Calculated properties

Compound; Space group; Theory; Result
ReHfNa2O6; No. 87; r2SCAN; "ε_2 at 3 eV excluding the intraband (Drude) term 0.64; ε_2 at 5 eV excluding the intraband (Drude) term 2.3"
Ag7In2Ga2; C2/m; r2SCAN; "ε_2 at 3 eV excluding the intraband (Drude) term 7.3; ε_2 at 5 eV excluding the intraband (Drude) term 3.3"
AlZnYLa; No. 216; r2SCAN; "ε_2 at 3 eV excluding the intraband (Drude) term 13; ε_2 at 5 eV excluding the intraband (Drude) term 5.4"
IrCa3Si3; No. 63; r2SCAN; "ε_2 at 3 eV excluding the intraband (Drude) term 9.0; ε_2 at 5 eV excluding the intraband (Drude) term 8.2"
LiMg2Ir; Fm-3m; r2SCAN; "ε_2 at 3 eV excluding the intraband (Drude) term 9.2; ε_2 at 5 eV excluding the intraband (Drude) term 2.1"
Pd6RhMg5; No. 71; r2SCAN; "ε_2 at 3 eV excluding the intraband (Drude) term 9.0; ε_2 at 5 eV excluding the intraband (Drude) term 4.9"
ZnScY2; No. 44; r2SCAN; "ε_2 at 3 eV excluding the intraband (Drude) term 9.7; ε_2 at 5 eV excluding the intraband (Drude) term 5.3"
Nb6CP2; No. 14; r2SCAN; "ε_2 at 0.5 eV excluding the intraband (Drude) term 92; ε_2 at 0.75 eV excluding the intraband (Drude) term 62; ε_2 at 1 eV excluding the intraband (Drude) term 48; ε_2 at 1.25 eV excluding the intraband (Drude) term 37; ε_2 at 1.5 eV excluding the intraband (Drude) term 32; ε_2 at 2 eV excluding the intraband (Drude) term 25"